First-principles data

| Formula | Symmetry | System | Functional | Nearest-neighbor P-Al distance (charge state -1) [Å] | off-center displacement of P (charge state -1) [Å] |
|---|---|---|---|---|---|
| Al2MgO4 spinel | Fd-3m, cubic | point defect P_O | HSE06 | 2.22 | 0.38 |